Computed values

When In2V3Cl8 [C2/m] is calculated with r²SCAN+U+rVV10 shifted to the HSE06 gap, the refractive index at 589 nm (at 7° from c) is 1.97, the refractive index at 589 nm (along b) is 1.97 and the refractive index at 589 nm (nearly perpendicular to the bc plane) is 2.00.
When NiZn₂Ga [#194] is calculated with DFT (r2SCAN), the mean Bader charge (Ni) is -0.58 e, the mean Bader charge (Zn) is 0.20 e and the mean Bader charge (Ga) is 0.18 e.
When ordered Cs₀.₅Rb₀.₅NaS [#99] is calculated with r²SCAN+rVV10, the hole mass (in the ab plane) is 1.8 m_e and the hole mass (along c) is 4.2 m_e.
When Ba6NiAg [P-31c] is calculated with DFT (r2SCAN), the mean Bader charge (Ba) is 0.61 e, the mean Bader charge (Ni) is -1.99 e and the mean Bader charge (Ag) is -1.66 e.
We ran DFT (r2SCAN) on Sr5Ru2N7 [P-1] and found that its Neel temperature is 59 K, its mean field temperature is 194 K and its Curie Weiss temperature is -68 K.
We ran DFT (r2SCAN) on Ag₄InSn [#216] and found that its energy of formation is 0.1 eV per atom.
When AuScSnSe₃ [#62] is calculated with r²SCAN+rVV10 shifted to the HSE06 gap, the refractive index at long wavelengths is 3.58, the electronic permittivity is 12.8, the refractive index at 589 nm is 4.17, the birefringence at long wavelengths is 0.220, the birefringence at 589 nm is 0.647 and the onset of direct absorption at 1 per μm is 1.35 eV.
When La₂MgIrO₆ [#148] is calculated with DFT (r2SCAN), the volume is 12 Å³ per atom.
When Cs₂Mg₃MoF₁₂ [#12] is calculated with r²SCAN+U, the volume is 16 Å³ per atom.
When LaAu₄Zn₉ [#140] is calculated with DFT (r2SCAN), the absorption of a small sphere in water (400 to 700 nm) is 15 μm²/μm³ and the absorption of a small sphere in water (700 to 1350 nm) is 4.1 μm²/μm³.
When Na₂PdS₈O₂₆ [#14] is calculated with DFT (r2SCAN), the calculated least direct gap is 2.19 eV.
We ran DFT (r2SCAN) on Pt9In2Ga [P4/mmm] and found that its interband ε2 (3 eV) is 14 and its interband ε2 (5 eV) is 7.6.